Relaxed structures from a DFT study of these cases:
- interstitial Ar in RhSi (Pnma)
- a neutral Rh vacancy in RhSi (Pnma)
- Ar trapped at a vacancy of Rh in RhSi (Pnma)
- a neutral Si vacancy in RhSi (Pnma)
- Ar trapped at a vacancy of Si in RhSi (Pnma)
- Ar migration by the interstitial mechanism in RhSi (Pnma); at rest Ar takes a site of Si and pushes that atom out

They can include metastable forms, forms that only their symmetry keeps from distorting, and reference structures, such as a clean host or a free molecule. Many lattices were held, and may come from another functional. Learned potentials proposed many of the starting structures, and made any amorphous part.

A supercell (1 Ar, 48 Rh and 48 Si atoms), relaxed in r2SCAN:
97
Lattice="0 9.2835 6.3852 0 -9.2835 6.3852 11.102 0 -6.3852" pbc="T T T"
Si 10.095 -0.746 -3.6
Si 10.115 2.402 -3.539
Si 6.569 0.804 -2.866
Rh 8.321 -3.898 -1.998
Rh 8.321 -0.742 -1.998
Rh 8.316 2.307 -1.895
Rh 5.524 -0.728 -1.385
Rh 11.09 -6.97 -1.284
Rh 5.516 2.234 -1.296
Rh 11.091 2.329 -1.284
Rh 11.087 5.424 -1.279
Si 9.464 -2.32 -0.576
Si 9.376 -5.374 -0.393
Si 3.705 -2.321 -0.447
Si 9.376 0.733 -0.393
Si 3.779 0.751 -0.353
Si 9.358 6.963 -0.373
Si 9.382 3.764 -0.295
Si 7.284 -3.814 0.223
Si 7.284 -0.826 0.223
Si 7.302 2.2 0.348
Si 1.739 -0.781 0.366
Si 7.314 5.195 0.595
Rh 5.365 -2.321 1.089
Rh 5.57 -5.299 1.279
Rh 5.57 0.658 1.279
Rh 0.025 0.834 1.302
Rh 5.558 3.697 1.308
Rh 11.078 6.963 1.302
Rh 8.669 -2.32 1.564
Rh 8.366 -8.292 1.936
Rh 8.369 -5.26 1.866
Rh 2.718 -2.321 1.929
Rh 8.369 0.62 1.866
Rh 2.78 0.764 1.904
Rh 8.366 3.653 1.936
Rh 2.789 3.834 1.908
Rh 8.308 6.961 1.87
Si 10.115 2.241 2.846
Si 4.545 5.377 2.754
Si 10.096 5.389 2.786
Si 4.511 -6.893 2.851
Si 4.444 -3.89 2.853
Si 10.112 -3.843 2.888
Si 4.444 -0.75 2.853
Si 10.112 -0.798 2.888
Si 4.51 2.252 2.852
Ar 6.857 -2.318 2.96
Si 6.584 -5.464 3.522
Si 1.01 -5.443 3.542
Si 1.01 0.802 3.542
Si 6.584 0.824 3.523
Si 6.569 3.838 3.519
Si 6.561 6.963 3.526
Si 1.006 -2.32 3.578
Si 1.021 3.887 3.564
Rh 2.743 -6.989 4.488
Rh 2.751 -3.933 4.509
Rh 2.752 -0.707 4.51
Rh 2.743 2.348 4.488
Rh 8.316 2.336 4.49
Rh 2.764 5.379 4.457
Rh 2.764 8.547 4.457
Rh 8.298 -4.067 4.67
Rh 8.298 -0.574 4.67
Rh 5.524 5.371 5
Rh 0.016 -3.91 5.081
Rh 11.087 -0.781 5.106
Rh 0.016 -0.73 5.081
Rh 5.516 2.409 5.089
Rh 5.489 -4.179 5.166
Rh 5.489 -0.462 5.167
Si 6.757 -2.321 5.466
Si 3.823 -2.32 5.934
Si 3.779 3.892 6.032
Si 3.739 -5.503 6.069
Si 3.74 0.863 6.07
Si 9.381 0.878 6.091
Si 7.303 2.443 6.732
Si 1.743 -6.964 6.755
Si 1.805 -3.87 6.754
Si 1.805 -0.771 6.755
Si 1.743 2.324 6.755
Si 1.739 5.424 6.752
Si 7.314 -0.554 6.983
Rh 5.595 -2.321 7.593
Rh 0.028 -5.36 7.684
Rh 0.164 -2.321 7.656
Rh 0.028 0.719 7.685
Rh 5.558 0.946 7.694
Rh 0.025 3.809 7.687
Rh 2.871 -2.321 8.278
Rh 2.789 0.809 8.293
Rh 2.78 3.879 8.289
Si 4.545 -0.734 9.139
Si 1.067 -2.32 9.94
Si 1.021 0.756 9.949

A supercell (1 Ar, 48 Rh and 48 Si atoms), relaxed in r2SCAN:
97
Lattice="0 9.2835 6.3852 0 -9.2835 6.3852 11.102 0 -6.3852" pbc="T T T"
Si 10.072 -0.773 -3.543
Si 10.071 2.3 -3.534
Si 6.564 0.784 -2.793
Rh 8.305 -3.879 -1.885
Rh 8.326 -0.772 -1.875
Rh 8.305 2.335 -1.885
Rh 11.087 -3.871 -1.303
Rh 5.558 -0.773 -1.283
Rh 11.095 -0.772 -1.269
Rh 11.086 2.327 -1.303
Rh 5.521 2.362 -1.295
Rh 11.048 -6.847 -1.222
Rh 11.049 5.303 -1.222
Si 3.796 -2.33 -0.406
Si 9.356 -2.322 -0.37
Si 3.795 0.783 -0.406
Si 9.356 0.778 -0.37
Si 9.312 -5.405 -0.341
Si 9.312 3.861 -0.34
Si 9.369 6.954 -0.311
Si 7.254 -3.968 0.315
Si 7.254 2.423 0.315
Si 1.788 -0.773 0.355
Si 7.337 -0.772 0.434
Si 7.298 5.448 0.36
Rh 5.563 -5.425 1.289
Rh 5.543 -2.326 1.276
Rh 0.013 0.779 1.308
Rh 5.542 0.781 1.277
Rh 5.563 3.88 1.289
Rh 8.293 -2.612 1.78
Rh 8.292 1.068 1.78
Rh 8.335 -5.486 1.915
Rh 2.778 -2.323 1.873
Rh 2.778 0.777 1.873
Rh 2.799 3.836 1.888
Rh 8.336 3.941 1.915
Rh 8.332 -8.497 1.951
Rh 8.334 6.952 1.951
Si 4.537 -3.859 2.813
Si 10.061 -3.946 2.846
Si 4.542 -0.773 2.788
Si 4.536 2.314 2.813
Si 10.062 2.401 2.846
Si 4.558 5.385 2.85
Si 4.558 -6.93 2.851
Ar 9.579 -0.77 2.905
Si 10.072 5.439 2.852
Si 1.026 -5.352 3.536
Si 6.547 -2.336 3.521
Si 6.547 0.791 3.521
Si 1.026 3.807 3.536
Si 6.57 -5.394 3.559
Si 1.021 -2.318 3.555
Si 1.02 0.774 3.555
Si 6.571 3.849 3.558
Si 6.564 6.954 3.592
Rh 2.76 -0.772 4.42
Rh 2.81 8.509 4.417
Rh 2.772 -6.867 4.48
Rh 2.768 -3.857 4.468
Rh 8.289 -3.835 4.487
Rh 2.768 2.312 4.468
Rh 8.289 2.291 4.486
Rh 2.773 5.321 4.479
Rh 8.166 -0.774 4.789
Rh 5.533 -3.85 5.088
Rh 5.482 -0.772 5.075
Rh 5.532 2.306 5.089
Rh 5.521 5.375 5.09
Si 3.812 -5.376 6.034
Si 3.814 -2.332 5.994
Si 3.814 0.788 5.995
Si 3.812 3.83 6.035
Si 9.368 0.784 6.074
Si 1.851 -0.772 6.588
Si 1.759 -3.944 6.711
Si 7.298 2.29 6.745
Si 1.759 2.399 6.711
Si 1.766 5.423 6.75
Si 1.766 -6.968 6.75
Si 7.232 -0.772 6.873
Rh 0.109 -2.49 7.643
Rh 0.109 0.946 7.643
Rh 0.012 -5.461 7.697
Rh 5.554 -2.352 7.684
Rh 5.554 0.808 7.685
Rh 0.013 3.917 7.697
Rh 0.015 6.959 7.693
Rh 2.817 -2.44 8.255
Rh 2.817 0.896 8.255
Rh 2.799 3.902 8.274
Si 1.236 -0.772 8.84
Si 4.59 -0.772 9.198
Si 1.024 -2.601 10.108
Si 1.024 1.054 10.112
Rh 0.139 -0.776 11.503

A supercell (1 Ar, 48 Rh and 48 Si atoms), relaxed in r2SCAN:
97
Lattice="0 9.2835 6.3852 0 -9.2835 6.3852 11.102 0 -6.3852" pbc="T T T"
Si 10.104 -0.758 -3.571
Si 10.121 2.369 -3.523
Si 6.575 0.743 -2.828
Rh 8.314 -3.868 -1.91
Rh 8.314 -0.772 -1.911
Rh 8.326 2.306 -1.879
Rh 11.096 -6.938 -1.286
Rh 11.059 -3.864 -1.297
Rh 5.531 -0.768 -1.295
Rh 11.059 -0.776 -1.297
Rh 5.53 2.267 -1.313
Rh 11.096 2.298 -1.286
Si 9.35 -5.388 -0.362
Si 3.738 -2.32 -0.393
Si 9.326 -2.32 -0.372
Si 9.35 0.748 -0.362
Si 3.785 0.787 -0.357
Si 9.389 3.81 -0.347
Si 9.455 6.963 -0.337
Si 7.307 2.276 0.344
Si 7.29 -3.866 0.352
Si 7.29 -0.774 0.353
Si 1.77 -0.747 0.399
Si 7.428 5.202 0.561
Rh 5.516 -2.321 1.216
Rh 5.562 -5.457 1.261
Rh 11.046 -2.32 1.297
Rh 0.021 0.824 1.302
Rh 5.563 0.816 1.261
Rh 5.57 3.877 1.272
Rh 8.357 -5.374 1.904
Rh 2.789 -2.32 1.917
Rh 8.296 -2.32 1.916
Rh 8.357 0.733 1.904
Rh 2.782 0.883 1.867
Rh 2.8 3.945 1.882
Rh 8.429 6.962 1.941
Rh 8.375 -8.338 1.966
Rh 8.375 3.697 1.966
Si 4.47 -0.719 2.749
Si 4.52 -7.001 2.816
Si 4.47 -3.922 2.75
Si 4.52 2.36 2.816
Si 10.104 5.401 2.815
Si 4.535 5.474 2.835
Si 10.081 -3.848 2.862
Si 10.081 -0.793 2.862
Si 10.121 2.274 2.862
Si 6.397 -2.321 3.348
Si 6.611 -5.566 3.463
Si 1.006 -5.43 3.533
Si 1.006 0.79 3.533
Si 6.611 0.925 3.463
Si 1.051 -2.32 3.577
Si 1.026 3.873 3.557
Si 6.575 3.9 3.557
Si 6.608 6.963 3.594
Rh 2.677 -4.019 4.381
Rh 2.677 -0.621 4.381
Rh 2.754 -6.985 4.473
Rh 2.754 2.344 4.473
Rh 8.326 2.337 4.506
Rh 2.762 5.357 4.505
Rh 2.762 8.569 4.505
Rh 8.335 -3.915 4.561
Rh 8.335 -0.725 4.561
Rh 5.586 -4.165 4.923
Rh 5.586 -0.475 4.922
Rh 5.53 2.376 5.072
Rh 0.005 5.383 5.116
Rh 5.531 5.41 5.089
Si 6.887 -2.32 5.571
Si 3.779 -5.453 6.012
Ar 3.914 -2.319 6.011
Si 3.78 0.813 6.012
Si 9.389 0.833 6.038
Si 3.785 3.855 6.028
Si 1.746 -6.914 6.739
Si 1.746 2.274 6.739
Si 7.307 2.367 6.73
Si 1.651 -3.885 6.758
Si 1.651 -0.756 6.759
Si 1.77 5.39 6.784
Si 7.429 -0.559 6.947
Rh 0.006 -5.386 7.683
Rh 5.797 -2.32 7.741
Rh 0.006 0.746 7.683
Rh 5.571 0.765 7.657
Rh 0.021 3.819 7.688
Rh 0.057 6.963 7.695
Rh 2.8 0.698 8.267
Rh 2.782 3.76 8.252
Rh 2.678 -2.321 8.399
Si 4.535 -0.831 9.22
Si 1.026 0.77 9.943
Si 1.004 -2.32 10
Rh 0.005 -0.74 11.501

A supercell (1 Ar, 48 Rh and 48 Si atoms), relaxed in r2SCAN:
97
Lattice="0 9.2835 6.3852 0 -9.2835 6.3852 11.102 0 -6.3852" pbc="T T T"
Si 10.089 -0.773 -3.566
Si 10.089 2.328 -3.546
Si 6.623 0.754 -2.856
Rh 8.308 -3.871 -1.895
Rh 8.331 -0.778 -1.911
Rh 8.317 2.32 -1.909
Rh 11.094 -6.959 -1.3
Rh 11.077 -3.848 -1.299
Rh 11.085 -0.79 -1.304
Rh 5.553 -0.698 -1.348
Rh 5.519 2.261 -1.293
Rh 11.078 2.308 -1.286
Si 3.797 -2.236 -0.453
Si 9.341 -5.4 -0.365
Si 9.336 -2.336 -0.359
Si 9.371 0.782 -0.384
Si 9.357 3.881 -0.36
Si 9.358 6.964 -0.353
Si 3.789 0.761 -0.331
Si 7.407 -0.676 0.307
Si 1.688 -0.641 0.296
Si 7.327 2.349 0.349
Si 7.264 -3.867 0.415
Si 7.327 5.413 0.384
Rh 5.686 -1.928 1.124
Rh 5.636 -5.742 1.275
Rh 0.001 0.808 1.286
Rh 5.582 0.883 1.293
Rh 5.567 3.861 1.325
Rh 11.081 6.982 1.296
Rh 2.685 -1.972 1.806
Rh 8.353 -8.537 1.889
Rh 8.367 -5.429 1.888
Rh 8.367 -2.305 1.9
Rh 8.359 0.816 1.893
Rh 2.783 0.876 1.921
Rh 8.336 3.866 1.908
Rh 8.325 6.954 1.911
Rh 2.778 3.874 1.979
Ar 4.465 -3.546 2.148
Si 4.515 -7.314 2.736
Si 10.099 -3.86 2.847
Si 10.089 -0.783 2.825
Si 4.534 -0.615 2.837
Si 10.089 2.316 2.82
Si 10.076 5.425 2.818
Si 4.531 2.344 2.879
Si 4.535 5.41 2.895
Si 1.012 -2.306 3.531
Si 6.612 0.79 3.548
Si 0.956 -5.408 3.552
Si 6.714 -5.396 3.57
Si 6.668 -2.261 3.57
Si 1.005 0.773 3.561
Si 1.006 3.877 3.603
Si 6.582 3.867 3.604
Si 6.567 6.935 3.605
Si 4.373 -5.327 3.843
Rh 2.761 -6.99 4.544
Rh 8.352 -3.847 4.491
Rh 2.752 -0.769 4.464
Rh 8.328 -0.761 4.478
Rh 2.752 2.305 4.517
Rh 8.332 2.322 4.485
Rh 2.737 8.552 4.463
Rh 2.72 -3.906 4.617
Rh 2.784 5.384 4.566
Rh 5.583 -3.787 5.138
Rh 5.536 -0.787 5.052
Rh 11.066 -0.761 5.084
Rh 5.547 2.256 5.078
Rh 0.014 5.424 5.127
Rh 5.543 5.379 5.17
Si 3.795 -2.312 6.031
Si 3.789 0.733 6.01
Si 9.348 0.778 6.018
Si 3.801 3.804 6.072
Si 3.75 -5.432 6.199
Si 1.736 -0.843 6.712
Si 7.336 -0.827 6.723
Si 1.728 2.23 6.733
Si 7.339 2.271 6.725
Si 1.716 -6.933 6.773
Si 1.715 -3.869 6.798
Si 1.783 5.421 6.875
Rh 5.589 0.591 7.623
Rh 0.011 -5.405 7.684
Rh 5.56 -2.356 7.696
Rh 0.013 -2.329 7.68
Rh 0.009 0.742 7.667
Rh 0.006 3.849 7.682
Rh 2.782 -2.351 8.314
Rh 2.768 0.636 8.275
Rh 2.731 3.591 8.339
Si 4.534 -0.857 9.24
Si 0.986 0.77 9.923
Si 1.025 -2.333 9.971

A supercell (1 Ar, 48 Rh and 48 Si atoms), relaxed in r2SCAN:
97
Lattice="0 9.2835 6.3852 0 -9.2835 6.3852 11.102 0 -6.3852" pbc="T T T"
Si 10.124 2.337 -3.572
Si 10.114 -0.811 -3.531
Si 6.576 0.422 -2.539
Rh 8.427 -3.941 -2.028
Rh 8.322 -0.993 -1.879
Rh 8.343 2.287 -1.914
Rh 5.607 2.345 -1.419
Rh 11.088 -0.808 -1.286
Rh 11.085 2.322 -1.301
Rh 11.072 5.446 -1.285
Rh 5.493 -1.057 -1.232
Si 9.44 -5.42 -0.369
Si 9.35 0.721 -0.412
Si 3.811 0.753 -0.396
Si 9.347 3.899 -0.427
Si 9.361 7.017 -0.374
Si 3.715 -2.37 -0.303
Si 9.445 -2.365 -0.312
Ar 7.007 -3.818 0.282
Si 7.319 2.312 0.3
Si 1.755 -0.754 0.37
Si 7.322 -0.766 0.384
Si 7.326 5.419 0.353
Rh 5.566 0.853 1.228
Rh 5.569 3.826 1.214
Rh 0 0.768 1.307
Rh 11.099 3.856 1.271
Rh 5.465 -5.598 1.399
Rh 5.487 -2.034 1.426
Rh 8.35 3.812 1.822
Rh 8.342 -8.658 1.906
Rh 2.74 -2.295 1.906
Rh 2.771 0.806 1.906
Rh 8.346 0.815 1.868
Rh 2.785 3.855 1.895
Rh 8.356 6.964 1.86
Rh 8.44 -5.412 1.976
Rh 8.441 -2.179 1.982
Si 6.832 -7.024 2.593
Si 4.471 5.378 2.728
Si 4.353 -7.029 2.817
Si 4.515 -3.793 2.761
Si 10.107 -3.827 2.83
Si 10.099 -0.747 2.844
Si 4.504 2.345 2.81
Si 10.116 2.317 2.804
Si 10.118 5.407 2.786
Si 4.474 -0.639 2.874
Si 6.577 0.829 3.528
Si 6.609 3.852 3.457
Si 6.599 6.831 3.485
Si 1.019 -5.404 3.553
Si 1.019 -2.33 3.556
Si 6.586 -2.201 3.553
Si 1.001 0.775 3.566
Si 1.007 3.881 3.567
Si 6.546 -5.056 3.682
Rh 8.331 2.376 4.442
Rh 2.766 -6.975 4.503
Rh 2.792 -3.826 4.473
Rh 8.334 -3.757 4.461
Rh 2.741 -0.729 4.491
Rh 8.322 -0.67 4.495
Rh 2.754 2.321 4.493
Rh 2.703 5.401 4.486
Rh 2.757 8.475 4.498
Rh 5.375 5.313 4.866
Rh 0.003 -6.964 5.093
Rh 0.042 -3.876 5.098
Rh 5.53 -3.673 5.145
Rh 5.53 -0.675 5.1
Rh 11.097 -0.75 5.101
Rh 5.533 2.381 5.084
Si 3.809 -5.394 5.97
Si 3.766 -2.263 6.027
Si 3.787 0.799 6.037
Si 9.375 0.791 6.022
Si 3.724 3.849 6.042
Si 7.389 2.319 6.631
Si 1.762 -6.958 6.743
Si 1.795 -3.867 6.735
Si 1.755 -0.781 6.738
Si 7.301 -0.823 6.704
Si 1.735 2.308 6.768
Si 1.715 5.425 6.764
Rh 0.051 -5.39 7.678
Rh 0.067 -2.305 7.69
Rh 5.565 -2.326 7.67
Rh 0.013 0.749 7.661
Rh 5.574 0.68 7.715
Rh 0.002 6.981 7.673
Rh 2.791 -2.326 8.29
Rh 2.778 0.722 8.299
Rh 2.741 3.887 8.29
Si 4.51 -0.853 9.239
Si 1.021 0.76 9.941
Si 1.019 -2.311 9.953

A supercell (1 Ar, 48 Rh and 48 Si atoms), relaxed in r2SCAN:
97
Lattice="0 9.2835 6.3852 0 -9.2835 6.3852 11.102 0 -6.3852" pbc="T T T"
Rh 8.395 0.373 -4.389
Si 10.062 2.341 -3.65
Si 10.161 -0.893 -3.503
Si 6.569 0.622 -2.694
Rh 8.277 2.33 -2.064
Rh 8.379 -4.039 -1.984
Rh 8.309 -0.976 -1.838
Rh 5.536 2.319 -1.324
Rh 11.05 2.335 -1.324
Rh 11.086 5.449 -1.293
Rh 5.515 -0.862 -1.24
Si 9.359 0.775 -0.469
Si 9.351 3.881 -0.465
Si 9.514 -5.42 -0.374
Si 9.528 -2.35 -0.401
Si 3.787 0.77 -0.364
Si 9.349 6.98 -0.387
Si 3.77 -2.336 -0.339
Si 7.321 -0.586 0.342
Si 7.314 2.338 0.256
Si 7.307 5.403 0.293
Si 1.752 -0.77 0.369
Ar 7.078 -3.326 0.491
Rh 5.56 3.846 1.217
Rh 5.501 -5.579 1.333
Rh 0.002 0.735 1.309
Rh 5.563 0.885 1.27
Rh 5.435 -1.931 1.449
Si 7.228 -7.066 1.8
Rh 8.366 0.863 1.849
Rh 8.36 3.834 1.782
Rh 8.429 -5.204 1.877
Rh 2.742 -2.297 1.9
Rh 2.76 0.809 1.907
Rh 2.784 3.875 1.901
Rh 8.351 6.833 1.886
Rh 8.463 -2.047 2.034
Si 4.543 -3.796 2.736
Si 10.134 -3.769 2.845
Si 10.137 2.325 2.799
Si 4.472 2.353 2.811
Si 4.499 5.367 2.796
Si 10.117 5.373 2.803
Si 4.506 -7.057 2.867
Si 10.135 -0.698 2.865
Si 4.444 -0.593 2.925
Si 6.609 3.771 3.389
Si 1.049 -5.442 3.537
Si 0.975 0.784 3.542
Si 6.588 0.78 3.511
Si 6.522 -5.306 3.597
Si 1.043 -2.348 3.563
Si 6.582 -2.21 3.59
Si 1.006 3.885 3.564
Si 6.561 6.817 3.583
Rh 8.312 -3.814 4.426
Rh 8.349 2.266 4.399
Rh 2.76 -6.986 4.487
Rh 2.8 -3.848 4.46
Rh 2.732 -0.734 4.51
Rh 8.317 -0.655 4.526
Rh 2.715 2.29 4.488
Rh 2.75 5.412 4.498
Rh 2.763 8.497 4.501
Rh 5.48 2.253 5.024
Rh 5.483 5.1 4.959
Rh 0.001 -6.995 5.104
Rh 0.057 -3.917 5.084
Rh 5.541 -3.762 5.068
Rh 0.005 -0.783 5.093
Rh 5.52 -0.701 5.131
Rh 11.089 -0.74 5.103
Si 3.788 -5.41 5.977
Si 3.794 -2.297 6.018
Si 7.188 3.499 5.985
Si 3.699 3.828 6.034
Si 3.787 0.78 6.069
Si 9.314 0.807 6.104
Si 1.745 -6.955 6.749
Si 1.81 -3.848 6.734
Si 7.296 -0.87 6.724
Si 1.729 2.297 6.746
Si 1.777 -0.769 6.76
Si 1.758 5.416 6.768
Rh 0.022 0.77 7.646
Rh 0.017 3.854 7.641
Rh 0.053 -5.353 7.696
Rh 5.564 -2.382 7.685
Rh 0.078 -2.28 7.673
Rh 0.007 6.925 7.667
Rh 5.574 0.602 7.756
Rh 2.809 -2.322 8.299
Rh 2.794 0.755 8.299
Rh 2.784 3.834 8.28
Si 4.537 -0.874 9.277
Si 1.042 0.768 9.937
Si 1.043 -2.297 9.961

A supercell (1 Ar, 47 Rh and 48 Si atoms), relaxed in r2SCAN:
96
Lattice="0 9.2835 6.3852 0 -9.2835 6.3852 11.102 0 -6.3852" pbc="T T T"
Si 10.098 -0.726 -3.435
Si 10.098 2.274 -3.436
Si 6.549 0.774 -2.798
Rh 8.29 -3.766 -1.883
Rh 8.3 -0.789 -1.827
Rh 8.3 2.337 -1.826
Rh 11.067 -6.76 -1.425
Rh 11.095 -3.832 -1.295
Rh 5.529 -0.768 -1.27
Rh 5.528 2.315 -1.271
Rh 11.095 5.381 -1.294
Rh 11.094 -0.795 -1.209
Rh 11.094 2.343 -1.21
Si 3.791 -2.307 -0.365
Si 9.363 -5.331 -0.305
Si 9.351 -2.32 -0.324
Si 3.783 0.774 -0.347
Si 9.349 0.774 -0.325
Si 9.351 3.868 -0.323
Si 9.362 6.879 -0.305
Si 7.281 -3.922 0.362
Si 1.769 -0.814 0.364
Si 7.311 -0.789 0.434
Si 7.311 2.338 0.434
Si 7.281 5.47 0.362
Ar 10.236 -8.512 0.539
Rh 5.571 -5.464 1.283
Rh 5.56 -2.349 1.29
Rh 5.6 0.774 1.306
Rh 5.559 3.898 1.29
Rh 8.361 -5.51 1.912
Rh 8.33 -2.445 1.898
Rh 2.805 -2.319 1.91
Rh 2.76 0.774 1.861
Rh 2.804 3.867 1.909
Rh 8.329 3.994 1.898
Rh 8.361 7.058 1.912
Rh 8.263 -8.509 2.019
Rh 8.373 0.775 2.042
Si 10.087 -0.92 2.675
Si 10.086 2.468 2.676
Si 4.523 -6.986 2.841
Si 4.525 -3.903 2.812
Si 4.537 -0.769 2.821
Si 4.537 2.318 2.821
Si 4.524 5.451 2.813
Si 10.071 -3.929 2.863
Si 10.071 5.477 2.863
Si 6.563 -5.456 3.547
Si 1.058 -5.326 3.505
Si 6.5 -2.41 3.518
Si 0.955 0.774 3.494
Si 6.499 3.958 3.517
Si 6.564 7.003 3.548
Si 1.041 -2.279 3.569
Si 6.56 0.774 3.622
Si 1.041 3.827 3.569
Si 9.434 0.774 4.355
Rh 2.749 -6.967 4.484
Rh 8.289 -3.971 4.501
Rh 2.768 -3.87 4.477
Rh 8.265 -1.109 4.468
Rh 2.763 -0.756 4.472
Rh 2.763 2.305 4.471
Rh 8.264 2.657 4.469
Rh 2.768 5.418 4.478
Rh 2.75 8.514 4.485
Rh 11.068 -0.975 4.96
Rh 5.519 -3.914 5.092
Rh 5.535 -0.822 5.074
Rh 5.534 2.37 5.073
Rh 5.519 5.461 5.093
Si 3.79 -5.429 6.019
Si 3.792 -2.315 6.006
Si 3.805 0.774 6.006
Si 3.792 3.862 6.007
Si 1.769 -6.922 6.749
Si 1.786 -3.892 6.734
Si 7.307 -0.747 6.71
Si 7.307 2.294 6.71
Si 1.786 5.44 6.735
Si 1.775 -0.767 6.755
Si 1.775 2.315 6.754
Rh 0.046 -5.408 7.696
Rh 0.037 -2.428 7.663
Rh 5.57 -2.273 7.668
Rh 0.002 0.775 7.7
Rh 5.543 0.774 7.652
Rh 0.036 3.975 7.663
Rh 0.046 6.955 7.696
Rh 2.805 -2.322 8.269
Rh 2.774 0.774 8.29
Rh 2.805 3.869 8.268
Si 4.523 -0.75 9.227
Si 1.058 -2.41 9.89
Si 1.008 0.774 9.97

A supercell (1 Ar, 48 Rh and 47 Si atoms), relaxed in r2SCAN:
96
Lattice="0 9.2835 6.3852 0 -9.2835 6.3852 11.102 0 -6.3852" pbc="T T T"
Si 10.066 -0.747 -3.548
Si 10.003 2.297 -3.544
Si 6.561 0.778 -2.838
Rh 8.331 -3.858 -1.91
Rh 8.309 -0.768 -1.895
Rh 8.28 2.316 -1.895
Rh 11.084 -7.011 -1.337
Rh 11.084 -3.822 -1.339
Rh 5.544 -0.751 -1.288
Rh 11.081 -0.817 -1.286
Rh 5.537 2.325 -1.296
Rh 11.008 2.164 -1.203
Rh 11.008 5.573 -1.202
Si 9.338 -5.417 -0.401
Si 9.336 -2.328 -0.359
Si 3.812 0.807 -0.358
Si 9.381 3.868 -0.399
Si 3.838 -2.222 -0.315
Si 9.334 0.749 -0.342
Si 9.334 6.987 -0.341
Si 7.306 -3.875 0.354
Si 7.306 -0.769 0.364
Si 1.765 -0.727 0.37
Si 7.317 2.328 0.366
Si 7.317 5.407 0.367
Rh 11.046 -5.417 1.189
Rh 5.542 -5.416 1.271
Rh 5.58 -2.303 1.297
Rh 5.573 0.787 1.298
Rh 0.024 0.851 1.301
Rh 5.6 3.867 1.308
Rh 2.891 3.866 1.7
Rh 8.338 -8.505 1.901
Rh 8.317 -5.417 1.895
Rh 2.794 -2.283 1.893
Rh 8.337 -2.327 1.901
Rh 2.805 0.84 1.907
Rh 8.339 0.767 1.899
Rh 8.363 3.866 1.896
Rh 8.338 6.969 1.9
Si 4.525 -6.963 2.802
Si 4.525 -3.869 2.802
Si 10.002 -3.846 2.841
Si 4.537 -0.758 2.831
Si 10.066 -0.801 2.836
Si 10.096 2.311 2.784
Si 10.095 5.425 2.784
Si 4.559 2.308 2.861
Si 4.559 5.426 2.861
Si 1.002 -5.416 3.531
Si 6.547 -5.416 3.534
Si 1.023 -2.312 3.526
Si 6.561 -2.326 3.548
Si 1.017 0.73 3.562
Si 6.578 0.769 3.566
Ar 1.286 3.869 3.558
Si 6.595 3.867 3.565
Si 6.577 6.966 3.567
Rh 2.757 -6.966 4.459
Rh 2.757 -3.865 4.46
Rh 8.281 -3.862 4.491
Rh 2.761 -0.841 4.483
Rh 8.309 -0.781 4.489
Rh 8.33 2.308 4.475
Rh 2.761 8.576 4.481
Rh 2.815 2.052 4.591
Rh 2.815 5.684 4.592
Rh 5.537 -3.873 5.09
Rh 5.544 -0.797 5.098
Rh 11.081 -0.73 5.098
Rh 5.564 2.32 5.09
Rh 5.564 5.414 5.089
Si 3.754 3.868 5.949
Si 3.845 -5.416 5.954
Si 3.812 -2.356 6.028
Si 9.336 0.779 6.026
Si 3.837 0.674 6.069
Si 1.731 -6.971 6.688
Si 1.731 -3.863 6.687
Si 7.306 2.325 6.739
Si 1.765 -0.822 6.757
Si 7.306 -0.78 6.75
Si 1.75 2.298 6.774
Si 1.75 5.438 6.775
Rh 0.022 3.868 7.632
Rh 0.024 -2.401 7.686
Rh 5.573 -2.337 7.684
Rh 0.012 0.679 7.703
Rh 5.58 0.753 7.682
Rh 0.012 7.056 7.704
Rh 2.804 -2.392 8.293
Rh 2.794 0.737 8.278
Rh 2.775 3.868 8.268
Si 4.536 -0.791 9.215
Si 1.016 -2.278 9.947
Si 1.023 0.764 9.911
